Relaxed structures from a DFT study of Ni(CH2CHCH2)2 adsorbed on Si-terminated NiSi2(111) precovered with 7.8 H per nm²

They can include metastable forms and reference structures, such as a clean host or a free molecule. Learned potentials proposed many of the starting structures, and made any amorphous part.

A slab (C6H19Ni37Si72), relaxed in rev-vdW-DF2 with the first 54 atoms held:
134
Lattice="11.5344 0 0 -5.7672 9.9891 0 0 0 30" pbc="T T F"
Si 0 2.22 6
Si 3.845 2.22 6
Si 7.69 2.22 6
Si -1.922 5.55 6
Si 1.922 5.55 6
Si 5.767 5.55 6
Si -3.845 8.879 6
Si 0 8.879 6
Si 3.845 8.879 6
Ni 1.922 1.11 6.785
Ni 5.767 1.11 6.785
Ni 9.612 1.11 6.785
Ni 0 4.44 6.785
Ni 3.845 4.44 6.785
Ni 7.69 4.44 6.785
Ni -1.922 7.769 6.785
Ni 1.922 7.769 6.785
Ni 5.767 7.769 6.785
Si 0 0 7.57
Si 3.845 0 7.57
Si 7.69 0 7.57
Si -1.922 3.33 7.57
Si 1.922 3.33 7.57
Si 5.767 3.33 7.57
Si -3.845 6.659 7.57
Si 0 6.659 7.57
Si 3.845 6.659 7.57
Si 1.922 1.11 9.139
Si 5.767 1.11 9.139
Si 9.612 1.11 9.139
Si 0 4.44 9.139
Si 3.845 4.44 9.139
Si 7.69 4.44 9.139
Si -1.922 7.769 9.139
Si 1.922 7.769 9.139
Si 5.767 7.769 9.139
Ni 0 0 9.924
Ni 3.845 0 9.924
Ni 7.69 0 9.924
Ni -1.922 3.33 9.924
Ni 1.922 3.33 9.924
Ni 5.767 3.33 9.924
Ni -3.845 6.659 9.924
Ni 0 6.659 9.924
Ni 3.845 6.659 9.924
Si 0 2.22 10.709
Si 3.845 2.22 10.709
Si 7.69 2.22 10.709
Si -1.922 5.55 10.709
Si 1.922 5.55 10.709
Si 5.767 5.55 10.709
Si -3.845 8.879 10.709
Si 0 8.879 10.709
Si 3.845 8.879 10.709
Si -1.89 3.311 12.266
Si 1.953 3.303 12.281
Si 5.804 3.307 12.28
Si 3.89 6.65 12.297
Si -3.814 6.66 12.28
Si 0.036 6.667 12.286
Si -5.739 9.963 12.276
Si -1.898 9.971 12.28
Si 1.972 9.967 12.295
Ni 0.028 2.183 13.029
Ni 3.877 2.19 13.033
Ni 7.732 2.204 13.049
Ni -1.885 5.531 13.001
Ni 1.958 5.522 13.025
Ni 5.82 5.525 13.045
Ni -3.824 8.886 13.094
Ni 0.023 8.901 13.087
Ni 3.91 8.864 13.129
Si 0.034 4.407 13.777
Si 3.885 4.418 13.78
Si 7.737 4.418 13.848
Si -1.898 7.748 13.792
Si 1.949 7.75 13.764
Si 1.953 1.113 13.874
Si 5.81 1.124 13.876
Si 9.646 1.104 13.862
Si 5.823 7.728 13.882
Si 0.025 2.193 15.392
Si 3.887 2.209 15.409
Si 7.761 2.199 15.426
Si -1.869 5.515 15.35
Si 1.942 5.51 15.444
Si 5.835 5.497 15.434
Si -3.818 8.853 15.492
Si 0.006 8.852 15.518
Si 3.898 8.82 15.562
Ni 0.036 4.354 16.044
Ni 3.875 4.384 16.03
Ni 1.922 7.72 16.007
Ni 7.735 4.373 16.148
Ni -1.941 7.71 16.054
Ni 1.966 1.134 16.179
Ni 5.805 1.136 16.18
Ni 9.662 1.096 16.172
Ni 5.842 7.675 16.193
Si 0.006 6.58 16.875
Si 3.816 6.595 16.87
Si -5.721 9.93 16.897
Si -1.888 9.911 16.885
Si 1.953 9.896 16.873
Si 1.96 3.408 16.999
Si 5.781 3.431 17.044
Si -1.84 3.467 17.062
Si -3.616 6.494 17.124
H 1.937 1.723 17.622
H 5.846 1.755 17.613
H 9.735 1.884 17.618
H 6.5 7.268 17.639
H 3.753 6.649 18.377
H -1.867 9.879 18.39
H 1.972 9.877 18.379
H 5.805 9.908 18.399
H 1.987 3.744 18.475
Ni 8.609 4.807 18.568
C -0.195 6.607 18.789
C 5.615 3.974 18.888
H 5.12 4.958 18.863
H 7.771 2.217 18.986
H -0.608 7.598 19.039
H 0.833 6.56 19.194
H 4.893 3.28 19.363
C -1.008 5.511 19.403
H -0.478 4.559 19.511
C 7.884 3.1 19.621
C 6.886 4.054 19.675
C -2.131 5.734 20.201
H -2.505 6.756 20.316
H 8.625 3.002 20.418
H 6.887 4.775 20.5
H -2.371 5.054 21.022

A slab (C6H19Ni37Si72), relaxed in rev-vdW-DF2 with the first 54 atoms held:
134
Lattice="11.5344 0 0 -5.7672 9.9891 0 0 0 30" pbc="T T F"
Si 0 2.22 6
Si 3.845 2.22 6
Si 7.69 2.22 6
Si -1.922 5.55 6
Si 1.922 5.55 6
Si 5.767 5.55 6
Si -3.845 8.879 6
Si 0 8.879 6
Si 3.845 8.879 6
Ni 1.922 1.11 6.785
Ni 5.767 1.11 6.785
Ni 9.612 1.11 6.785
Ni 0 4.44 6.785
Ni 3.845 4.44 6.785
Ni 7.69 4.44 6.785
Ni -1.922 7.769 6.785
Ni 1.922 7.769 6.785
Ni 5.767 7.769 6.785
Si 0 0 7.57
Si 3.845 0 7.57
Si 7.69 0 7.57
Si -1.922 3.33 7.57
Si 1.922 3.33 7.57
Si 5.767 3.33 7.57
Si -3.845 6.659 7.57
Si 0 6.659 7.57
Si 3.845 6.659 7.57
Si 1.922 1.11 9.139
Si 5.767 1.11 9.139
Si 9.612 1.11 9.139
Si 0 4.44 9.139
Si 3.845 4.44 9.139
Si 7.69 4.44 9.139
Si -1.922 7.769 9.139
Si 1.922 7.769 9.139
Si 5.767 7.769 9.139
Ni 0 0 9.924
Ni 3.845 0 9.924
Ni 7.69 0 9.924
Ni -1.922 3.33 9.924
Ni 1.922 3.33 9.924
Ni 5.767 3.33 9.924
Ni -3.845 6.659 9.924
Ni 0 6.659 9.924
Ni 3.845 6.659 9.924
Si 0 2.22 10.709
Si 3.845 2.22 10.709
Si 7.69 2.22 10.709
Si -1.922 5.55 10.709
Si 1.922 5.55 10.709
Si 5.767 5.55 10.709
Si -3.845 8.879 10.709
Si 0 8.879 10.709
Si 3.845 8.879 10.709
Si -1.887 3.304 12.266
Si 1.951 3.31 12.278
Si 5.807 3.309 12.284
Si 0.031 6.642 12.266
Si -3.815 6.663 12.281
Si 3.889 6.655 12.295
Si -5.748 9.958 12.296
Si -1.892 9.964 12.287
Si 1.972 9.96 12.298
Ni 0.035 2.193 13.04
Ni 3.871 2.194 13.037
Ni 7.738 2.201 13.044
Ni -1.889 5.526 12.998
Ni 1.952 5.538 13.021
Ni 5.819 5.529 13.047
Ni 0.033 8.85 13.044
Ni -3.811 8.884 13.097
Ni 3.881 8.85 13.169
Si 3.878 4.424 13.744
Si 5.809 1.089 13.773
Si 0.033 4.417 13.796
Si 7.737 4.416 13.834
Si -1.887 7.736 13.813
Si 1.955 1.108 13.881
Si 9.649 1.107 13.865
Si 1.933 7.736 13.86
Si 5.828 7.731 13.879
Si -1.874 5.507 15.337
Si 0.039 2.211 15.409
Si 3.917 2.198 15.439
Si 7.754 2.195 15.445
Si 1.943 5.5 15.404
Si 5.847 5.492 15.445
Si 0.007 8.827 15.447
Si -3.77 8.858 15.503
Si 3.889 8.829 15.599
Ni 5.819 1.073 16.017
Ni 3.876 4.404 15.98
Ni 0.046 4.388 16.078
Ni 7.74 4.381 16.12
Ni -1.89 7.698 16.092
Ni 1.986 1.133 16.192
Ni 9.677 1.119 16.177
Ni 1.901 7.696 16.162
Ni 5.875 7.692 16.183
Si 5.794 3.292 16.888
Si 3.887 6.575 16.858
Si -5.703 9.944 16.891
Si -1.827 9.934 16.896
Si 1.932 9.968 16.867
Si 1.982 3.392 16.963
Si -0.064 6.529 17.046
Si -1.852 3.487 17.086
Si -3.628 6.497 17.104
H 1.944 1.681 17.638
H 9.753 1.895 17.623
H 6.508 7.303 17.639
H 1.448 7.431 17.603
H 2.063 3.736 18.434
H 3.881 6.573 18.366
H -1.8 9.902 18.405
H 1.976 9.944 18.373
H 5.796 9.903 18.392
Ni 8.453 4.773 18.534
C 5.528 3.486 18.797
H 4.76 4.264 18.914
C -0.34 6.472 18.967
H 7.898 2.098 19.05
H 5.082 2.533 19.137
H -0.655 7.495 19.235
H 0.667 6.311 19.392
C -1.268 5.455 19.544
C 7.877 3.028 19.624
C 6.751 3.828 19.587
H -0.805 4.487 19.762
C -2.458 5.78 20.199
H -2.78 6.825 20.223
H 6.625 4.614 20.338
H 8.591 3.078 20.45
H -2.824 5.165 21.025

A slab (C6H19Ni37Si72), relaxed in rev-vdW-DF2 with the first 54 atoms held:
134
Lattice="11.5344 0 0 -5.7672 9.9891 0 0 0 30" pbc="T T F"
Si 0 2.22 6
Si 3.845 2.22 6
Si 7.69 2.22 6
Si -1.922 5.55 6
Si 1.922 5.55 6
Si 5.767 5.55 6
Si -3.845 8.879 6
Si 0 8.879 6
Si 3.845 8.879 6
Ni 1.922 1.11 6.785
Ni 5.767 1.11 6.785
Ni 9.612 1.11 6.785
Ni 0 4.44 6.785
Ni 3.845 4.44 6.785
Ni 7.69 4.44 6.785
Ni -1.922 7.769 6.785
Ni 1.922 7.769 6.785
Ni 5.767 7.769 6.785
Si 0 0 7.57
Si 3.845 0 7.57
Si 7.69 0 7.57
Si -1.922 3.33 7.57
Si 1.922 3.33 7.57
Si 5.767 3.33 7.57
Si -3.845 6.659 7.57
Si 0 6.659 7.57
Si 3.845 6.659 7.57
Si 1.922 1.11 9.139
Si 5.767 1.11 9.139
Si 9.612 1.11 9.139
Si 0 4.44 9.139
Si 3.845 4.44 9.139
Si 7.69 4.44 9.139
Si -1.922 7.769 9.139
Si 1.922 7.769 9.139
Si 5.767 7.769 9.139
Ni 0 0 9.924
Ni 3.845 0 9.924
Ni 7.69 0 9.924
Ni -1.922 3.33 9.924
Ni 1.922 3.33 9.924
Ni 5.767 3.33 9.924
Ni -3.845 6.659 9.924
Ni 0 6.659 9.924
Ni 3.845 6.659 9.924
Si 0 2.22 10.709
Si 3.845 2.22 10.709
Si 7.69 2.22 10.709
Si -1.922 5.55 10.709
Si 1.922 5.55 10.709
Si 5.767 5.55 10.709
Si -3.845 8.879 10.709
Si 0 8.879 10.709
Si 3.845 8.879 10.709
Si -1.892 3.304 12.263
Si 1.951 3.308 12.276
Si 5.799 3.32 12.286
Si 0.043 6.634 12.273
Si -3.804 6.659 12.287
Si 3.88 6.657 12.307
Si -5.745 9.964 12.275
Si -1.897 9.967 12.282
Si 1.964 9.965 12.295
Ni 0.029 2.189 13.025
Ni 3.865 2.198 13.037
Ni 7.726 2.208 13.045
Ni -1.867 5.513 13.017
Ni 5.825 5.541 13.049
Ni 0.024 8.85 13.035
Ni 1.949 5.512 13.059
Ni -3.826 8.889 13.081
Ni 3.892 8.885 13.131
Si 5.801 1.085 13.754
Si 0.034 4.394 13.838
Si 3.891 4.423 13.774
Si 7.745 4.421 13.839
Si -1.898 7.739 13.784
Si 1.946 7.744 13.792
Si 1.948 1.109 13.864
Si 9.641 1.121 13.87
Si 5.809 7.749 13.874
Si 0.026 2.179 15.37
Si 3.919 2.197 15.435
Si 7.715 2.19 15.44
Si -1.839 5.5 15.372
Si 5.852 5.526 15.449
Si 1.964 5.504 15.48
Si 0.016 8.809 15.47
Si -3.793 8.871 15.471
Si 3.871 8.861 15.577
Ni 5.799 1.05 15.991
Ni 3.937 4.406 16.02
Ni -1.928 7.708 16.044
Ni 1.931 7.715 16.047
Ni 7.762 4.396 16.121
Ni 1.976 1.133 16.172
Ni 9.653 1.156 16.185
Ni 0.068 4.324 16.152
Ni 5.831 7.733 16.19
Si 5.825 3.273 16.883
Si -0.005 6.613 16.909
Si 3.847 6.601 16.887
Si -1.84 9.921 16.876
Si 1.914 9.935 16.875
Si -5.728 9.969 16.895
Si 2.067 3.368 16.967
Si -3.719 6.571 17.012
Si -1.963 3.514 17.236
H 1.903 1.635 17.625
H -0.36 3.909 17.623
H 6.436 7.38 17.643
H 9.695 1.93 17.666
H 2.129 3.655 18.449
H 3.823 6.594 18.395
H -1.832 9.909 18.386
H 1.921 9.973 18.384
H 5.778 9.965 18.397
Ni 8.44 5.019 18.523
C 5.85 3.108 18.803
C -0.124 6.493 18.837
H 6.265 2.107 19.01
H 4.794 3.106 19.125
H 0.783 5.94 19.131
H 0.012 7.54 19.163
H -2.569 7.646 19.297
C 6.631 4.154 19.53
C -1.338 5.902 19.497
H 6.118 5.102 19.729
C -2.517 6.63 19.698
H -1.145 5.033 20.133
H 8.189 2.83 20.162
C 7.81 3.856 20.19
H -3.152 6.46 20.57
H 8.179 4.47 21.012

A slab (C6H19Ni37Si72), relaxed in rev-vdW-DF2 with the first 54 atoms held:
134
Lattice="11.5344 0 0 -5.7672 9.9891 0 0 0 30" pbc="T T F"
Si 0 2.22 6
Si 3.845 2.22 6
Si 7.69 2.22 6
Si -1.922 5.55 6
Si 1.922 5.55 6
Si 5.767 5.55 6
Si -3.845 8.879 6
Si 0 8.879 6
Si 3.845 8.879 6
Ni 1.922 1.11 6.785
Ni 5.767 1.11 6.785
Ni 9.612 1.11 6.785
Ni 0 4.44 6.785
Ni 3.845 4.44 6.785
Ni 7.69 4.44 6.785
Ni -1.922 7.769 6.785
Ni 1.922 7.769 6.785
Ni 5.767 7.769 6.785
Si 0 0 7.57
Si 3.845 0 7.57
Si 7.69 0 7.57
Si -1.922 3.33 7.57
Si 1.922 3.33 7.57
Si 5.767 3.33 7.57
Si -3.845 6.659 7.57
Si 0 6.659 7.57
Si 3.845 6.659 7.57
Si 1.922 1.11 9.139
Si 5.767 1.11 9.139
Si 9.612 1.11 9.139
Si 0 4.44 9.139
Si 3.845 4.44 9.139
Si 7.69 4.44 9.139
Si -1.922 7.769 9.139
Si 1.922 7.769 9.139
Si 5.767 7.769 9.139
Ni 0 0 9.924
Ni 3.845 0 9.924
Ni 7.69 0 9.924
Ni -1.922 3.33 9.924
Ni 1.922 3.33 9.924
Ni 5.767 3.33 9.924
Ni -3.845 6.659 9.924
Ni 0 6.659 9.924
Ni 3.845 6.659 9.924
Si 0 2.22 10.709
Si 3.845 2.22 10.709
Si 7.69 2.22 10.709
Si -1.922 5.55 10.709
Si 1.922 5.55 10.709
Si 5.767 5.55 10.709
Si -3.845 8.879 10.709
Si 0 8.879 10.709
Si 3.845 8.879 10.709
Si -1.892 3.313 12.279
Si 1.969 3.309 12.294
Si 5.817 3.316 12.28
Si -3.805 6.642 12.283
Si 0.038 6.646 12.282
Si 3.857 6.632 12.294
Si -5.745 9.96 12.278
Si -1.867 9.964 12.282
Si 1.945 9.958 12.285
Ni 0.02 2.198 13.031
Ni 7.73 2.195 13.036
Ni -1.879 5.537 13.034
Ni 5.814 5.539 13.036
Ni -3.8 8.857 13.02
Ni 3.871 8.85 13.031
Ni 3.93 2.188 13.065
Ni 1.925 5.523 13.097
Ni 0.032 8.845 13.106
Si 1.965 1.095 13.696
Si 9.64 1.074 13.83
Si 3.888 4.426 13.758
Si 7.735 4.419 13.795
Si 5.808 7.756 13.804
Si 5.844 1.072 13.871
Si 0.013 4.404 13.858
Si -1.896 7.742 13.858
Si 1.967 7.746 13.887
Si 0.045 2.153 15.421
Si 7.77 2.196 15.425
Si -1.88 5.524 15.415
Si 3.905 8.833 15.439
Si -3.803 8.877 15.402
Si 3.986 2.201 15.488
Si 1.978 5.502 15.527
Si 5.828 5.552 15.462
Si 0.087 8.834 15.511
Ni 2.018 1.118 15.917
Ni 3.929 4.421 15.994
Ni 9.654 1.067 16.12
Ni 7.775 4.436 16.05
Ni 5.85 7.773 16.068
Ni 5.904 1.067 16.186
Ni -0.007 4.354 16.16
Ni -1.911 7.736 16.155
Ni 2.004 7.72 16.194
Si 0.121 0.015 16.837
Si 3.87 0.024 16.829
Si 2.03 3.279 16.819
Si 5.842 3.361 16.891
Si 0.06 6.598 16.903
Si 9.575 3.242 17.018
Si 3.953 6.618 16.974
Si 7.663 6.605 17.006
Si 2.118 9.885 17.124
H 6.515 0.817 17.644
H -0.45 4.043 17.612
H -2.424 7.523 17.598
H 3.758 0.116 18.325
H 0.416 0.246 18.296
H 2.055 3.255 18.326
H 5.78 3.366 18.397
H 9.294 3.165 18.5
H 7.464 6.417 18.494
H 4.736 8.908 18.724
C -0.091 6.607 18.809
Ni 2.12 8.347 18.799
C 4.084 6.221 18.864
H -0.493 8.785 18.859
H 5.135 5.91 19.027
H 3.462 5.331 19.057
H -1.104 6.237 19.061
H 0.637 5.899 19.241
C 0.158 8.013 19.275
C 4.055 8.667 19.536
C 3.701 7.353 19.765
H 3.945 9.426 20.314
C 0.904 8.318 20.414
H 3.293 7.072 20.74
H 0.86 9.325 20.84
H 1.223 7.529 21.101

A slab (C6H19Ni37Si72), relaxed in rev-vdW-DF2 with the first 54 atoms held:
134
Lattice="11.5344 0 0 -5.7672 9.9891 0 0 0 30" pbc="T T F"
Si 0 2.22 6
Si 3.845 2.22 6
Si 7.69 2.22 6
Si -1.922 5.55 6
Si 1.922 5.55 6
Si 5.767 5.55 6
Si -3.845 8.879 6
Si 0 8.879 6
Si 3.845 8.879 6
Ni 1.922 1.11 6.785
Ni 5.767 1.11 6.785
Ni 9.612 1.11 6.785
Ni 0 4.44 6.785
Ni 3.845 4.44 6.785
Ni 7.69 4.44 6.785
Ni -1.922 7.769 6.785
Ni 1.922 7.769 6.785
Ni 5.767 7.769 6.785
Si 0 0 7.57
Si 3.845 0 7.57
Si 7.69 0 7.57
Si -1.922 3.33 7.57
Si 1.922 3.33 7.57
Si 5.767 3.33 7.57
Si -3.845 6.659 7.57
Si 0 6.659 7.57
Si 3.845 6.659 7.57
Si 1.922 1.11 9.139
Si 5.767 1.11 9.139
Si 9.612 1.11 9.139
Si 0 4.44 9.139
Si 3.845 4.44 9.139
Si 7.69 4.44 9.139
Si -1.922 7.769 9.139
Si 1.922 7.769 9.139
Si 5.767 7.769 9.139
Ni 0 0 9.924
Ni 3.845 0 9.924
Ni 7.69 0 9.924
Ni -1.922 3.33 9.924
Ni 1.922 3.33 9.924
Ni 5.767 3.33 9.924
Ni -3.845 6.659 9.924
Ni 0 6.659 9.924
Ni 3.845 6.659 9.924
Si 0 2.22 10.709
Si 3.845 2.22 10.709
Si 7.69 2.22 10.709
Si -1.922 5.55 10.709
Si 1.922 5.55 10.709
Si 5.767 5.55 10.709
Si -3.845 8.879 10.709
Si 0 8.879 10.709
Si 3.845 8.879 10.709
Si -1.892 3.304 12.263
Si 1.951 3.308 12.276
Si 5.799 3.319 12.286
Si 0.042 6.634 12.273
Si -3.804 6.658 12.287
Si 3.88 6.656 12.307
Si -5.745 9.964 12.275
Si -1.897 9.966 12.282
Si 1.964 9.964 12.294
Ni 0.029 2.188 13.025
Ni 3.865 2.197 13.037
Ni 7.726 2.207 13.044
Ni -1.867 5.513 13.018
Ni 5.825 5.54 13.049
Ni 0.024 8.85 13.036
Ni 1.949 5.513 13.059
Ni -3.826 8.888 13.082
Ni 3.892 8.884 13.131
Si 5.801 1.085 13.756
Si 0.035 4.393 13.837
Si 3.891 4.422 13.772
Si 7.745 4.42 13.838
Si -1.898 7.739 13.785
Si 1.946 7.744 13.792
Si 1.948 1.108 13.864
Si 9.641 1.12 13.87
Si 5.809 7.748 13.874
Si 0.027 2.178 15.37
Si 3.919 2.197 15.435
Si 7.714 2.188 15.44
Si -1.84 5.5 15.372
Si 5.852 5.525 15.448
Si 1.964 5.505 15.479
Si 0.015 8.81 15.471
Si -3.794 8.87 15.472
Si 3.872 8.86 15.577
Ni 5.798 1.051 15.993
Ni 3.936 4.406 16.017
Ni -1.929 7.708 16.045
Ni 1.931 7.716 16.047
Ni 7.76 4.394 16.12
Ni 1.975 1.133 16.173
Ni 9.654 1.155 16.186
Ni 0.069 4.324 16.152
Ni 5.832 7.73 16.19
Si 5.824 3.274 16.887
Si -0.005 6.612 16.907
Si 3.846 6.6 16.886
Si -1.841 9.92 16.878
Si 1.913 9.935 16.876
Si -5.727 9.967 16.896
Si 2.067 3.368 16.966
Si -3.717 6.567 17.015
Si -1.959 3.505 17.22
H 1.901 1.636 17.625
H -0.357 3.908 17.621
H 6.437 7.375 17.643
H 9.699 1.926 17.668
H 2.132 3.655 18.448
H 3.821 6.592 18.394
H -1.834 9.904 18.388
H 1.923 9.972 18.386
H 5.779 9.961 18.398
Ni 8.446 5.003 18.517
C 5.824 3.121 18.811
C -0.13 6.503 18.836
H 6.183 2.1 19.024
H 4.766 3.176 19.119
H 0.791 5.977 19.137
H -0.026 7.555 19.154
H -2.589 7.609 19.354
C 6.652 4.127 19.541
C -1.329 5.88 19.494
C -2.515 6.583 19.728
H 6.17 5.082 19.78
H 8.197 2.751 20.085
H -1.116 4.996 20.103
C 7.844 3.784 20.154
H -3.136 6.38 20.604
H 8.251 4.365 20.983

A slab (C6H19Ni37Si72), relaxed in rev-vdW-DF2 with the first 54 atoms held:
134
Lattice="11.5344 0 0 -5.7672 9.9891 0 0 0 30" pbc="T T F"
Si 0 2.22 6
Si 3.845 2.22 6
Si 7.69 2.22 6
Si -1.922 5.55 6
Si 1.922 5.55 6
Si 5.767 5.55 6
Si -3.845 8.879 6
Si 0 8.879 6
Si 3.845 8.879 6
Ni 1.922 1.11 6.785
Ni 5.767 1.11 6.785
Ni 9.612 1.11 6.785
Ni 0 4.44 6.785
Ni 3.845 4.44 6.785
Ni 7.69 4.44 6.785
Ni -1.922 7.769 6.785
Ni 1.922 7.769 6.785
Ni 5.767 7.769 6.785
Si 0 0 7.57
Si 3.845 0 7.57
Si 7.69 0 7.57
Si -1.922 3.33 7.57
Si 1.922 3.33 7.57
Si 5.767 3.33 7.57
Si -3.845 6.659 7.57
Si 0 6.659 7.57
Si 3.845 6.659 7.57
Si 1.922 1.11 9.139
Si 5.767 1.11 9.139
Si 9.612 1.11 9.139
Si 0 4.44 9.139
Si 3.845 4.44 9.139
Si 7.69 4.44 9.139
Si -1.922 7.769 9.139
Si 1.922 7.769 9.139
Si 5.767 7.769 9.139
Ni 0 0 9.924
Ni 3.845 0 9.924
Ni 7.69 0 9.924
Ni -1.922 3.33 9.924
Ni 1.922 3.33 9.924
Ni 5.767 3.33 9.924
Ni -3.845 6.659 9.924
Ni 0 6.659 9.924
Ni 3.845 6.659 9.924
Si 0 2.22 10.709
Si 3.845 2.22 10.709
Si 7.69 2.22 10.709
Si -1.922 5.55 10.709
Si 1.922 5.55 10.709
Si 5.767 5.55 10.709
Si -3.845 8.879 10.709
Si 0 8.879 10.709
Si 3.845 8.879 10.709
Si -1.897 3.313 12.292
Si 1.947 3.315 12.292
Si 5.796 3.312 12.292
Si -3.816 6.642 12.292
Si 0.022 6.642 12.292
Si 3.871 6.647 12.292
Si -5.74 9.979 12.292
Si -1.896 9.973 12.293
Si 1.947 9.976 12.292
Ni 0.027 2.207 13.037
Ni 3.872 2.201 13.037
Ni 7.719 2.202 13.039
Ni -1.896 5.528 13.039
Ni 1.947 5.536 13.037
Ni 5.799 5.53 13.035
Ni -3.814 8.863 13.037
Ni 0.025 8.861 13.036
Ni 3.873 8.872 13.038
Si 1.95 1.092 13.794
Si 5.798 1.091 13.79
Si 9.643 1.099 13.812
Si 0.028 4.423 13.8
Si 3.874 4.422 13.772
Si 7.721 4.419 13.808
Si -1.893 7.748 13.798
Si 1.951 7.757 13.783
Si 5.796 7.752 13.768
Si 0.044 2.202 15.499
Si 3.887 2.189 15.498
Si 7.734 2.191 15.502
Si -1.879 5.514 15.502
Si 1.965 5.533 15.497
Si 5.815 5.519 15.494
Si -3.799 8.851 15.499
Si 0.039 8.85 15.505
Si 3.889 8.869 15.5
Ni 1.962 1.082 16.037
Ni 5.808 1.078 16.03
Ni 0.049 4.419 16.049
Ni 3.887 4.417 16.008
Ni -1.882 7.734 16.042
Ni 5.805 7.74 16.002
Ni 1.971 7.756 16.023
Ni 9.661 1.1 16.065
Ni 7.731 4.407 16.06
Si -1.872 3.317 16.925
Si 1.978 3.306 16.88
Si 5.795 3.297 16.882
Si -3.815 6.638 16.887
Si 0.055 6.641 16.894
Si 3.89 6.635 16.873
Si -5.72 9.947 16.884
Si -1.881 9.959 16.906
Si 1.965 9.967 16.902
H 2.03 3.339 18.382
H 5.688 3.288 18.381
H 3.889 6.634 18.378
H 0.104 6.669 18.397
H 7.625 6.693 18.387
H 5.813 9.836 18.384
H -1.888 9.969 18.411
H 1.938 9.959 18.408
H -1.861 3.412 18.493
H 0.118 1.994 19.157
H 7.577 4.094 19.301
H -2.02 5.888 19.362
H 9.645 0.818 19.998
C -0.246 2.224 20.163
Ni -1.688 3.574 20.274
H 1.056 3.949 20.332
C 7.829 3.921 20.35
C -1.919 5.598 20.411
C 10.107 1.59 20.617
C 0.255 3.378 20.803
H 7.157 3.255 20.892
H -1.232 6.207 20.999
C 8.587 4.879 21.059
H 9.882 1.534 21.687
H 0.164 3.497 21.888
H 8.574 4.856 22.156

A slab (H9Ni36Si72), relaxed in rev-vdW-DF2 with the first 54 atoms held:
117
Lattice="11.5344 0 0 -5.7672 9.9891 0 0 0 30" pbc="T T F"
Si 0 2.22 6
Si 3.845 2.22 6
Si 7.69 2.22 6
Si -1.922 5.55 6
Si 1.922 5.55 6
Si 5.767 5.55 6
Si -3.845 8.879 6
Si 0 8.879 6
Si 3.845 8.879 6
Ni 1.922 1.11 6.785
Ni 5.767 1.11 6.785
Ni 9.612 1.11 6.785
Ni 0 4.44 6.785
Ni 3.845 4.44 6.785
Ni 7.69 4.44 6.785
Ni -1.922 7.769 6.785
Ni 1.922 7.769 6.785
Ni 5.767 7.769 6.785
Si 0 0 7.57
Si 3.845 0 7.57
Si 7.69 0 7.57
Si -1.922 3.33 7.57
Si 1.922 3.33 7.57
Si 5.767 3.33 7.57
Si -3.845 6.659 7.57
Si 0 6.659 7.57
Si 3.845 6.659 7.57
Si 1.922 1.11 9.139
Si 5.767 1.11 9.139
Si 9.612 1.11 9.139
Si 0 4.44 9.139
Si 3.845 4.44 9.139
Si 7.69 4.44 9.139
Si -1.922 7.769 9.139
Si 1.922 7.769 9.139
Si 5.767 7.769 9.139
Ni 0 0 9.924
Ni 3.845 0 9.924
Ni 7.69 0 9.924
Ni -1.922 3.33 9.924
Ni 1.922 3.33 9.924
Ni 5.767 3.33 9.924
Ni -3.845 6.659 9.924
Ni 0 6.659 9.924
Ni 3.845 6.659 9.924
Si 0 2.22 10.709
Si 3.845 2.22 10.709
Si 7.69 2.22 10.709
Si -1.922 5.55 10.709
Si 1.922 5.55 10.709
Si 5.767 5.55 10.709
Si -3.845 8.879 10.709
Si 0 8.879 10.709
Si 3.845 8.879 10.709
Si -1.895 3.309 12.265
Si 1.951 3.302 12.274
Si 5.804 3.32 12.271
Si 0.04 6.646 12.278
Si 3.876 6.647 12.287
Si -3.805 6.664 12.272
Si -5.749 9.964 12.278
Si -1.893 9.972 12.272
Si 1.955 9.964 12.289
Ni 0.022 2.191 13.049
Ni 3.889 2.2 13.04
Ni -1.883 5.525 13.017
Ni 5.821 5.542 13.042
Ni 7.717 2.205 13.061
Ni 1.96 5.504 13.053
Ni -3.818 8.892 13.094
Ni 0.016 8.871 13.074
Ni 3.881 8.858 13.123
Si 5.798 1.091 13.839
Si 9.639 1.099 13.836
Si 0.036 4.406 13.829
Si 3.895 4.414 13.816
Si 7.738 4.423 13.844
Si -1.9 7.742 13.821
Si 1.94 7.73 13.799
Si 5.813 7.747 13.844
Si 1.963 1.123 13.86
Si 0.016 2.196 15.411
Si 3.923 2.209 15.405
Si 7.721 2.214 15.424
Si -1.84 5.517 15.362
Si 5.844 5.535 15.397
Si 1.954 5.482 15.454
Si 0.017 8.823 15.483
Si 3.872 8.818 15.547
Si -3.793 8.868 15.474
Ni 5.811 1.084 16.147
Ni 9.633 1.089 16.138
Ni 0.034 4.362 16.136
Ni 3.933 4.388 16.092
Ni -1.915 7.698 16.111
Ni 1.921 7.685 16.055
Ni 1.981 1.153 16.159
Ni 7.749 4.398 16.17
Ni 5.83 7.724 16.159
Si -1.871 3.36 16.935
Si -3.752 6.579 16.905
Si 0.041 6.606 16.933
Si 3.846 6.6 16.89
Si -1.876 9.914 16.887
Si 1.948 9.885 16.867
Si -5.721 9.964 16.852
Si 1.999 3.386 17.011
Si 5.803 3.375 16.968
H 1.987 1.666 17.621
H 5.821 1.839 17.628
H 9.631 1.858 17.634
H 6.497 7.308 17.654
H 3.843 6.707 18.389
H -1.867 9.915 18.388
H 1.997 9.882 18.368
H 5.784 9.95 18.351
H 2.024 3.688 18.484
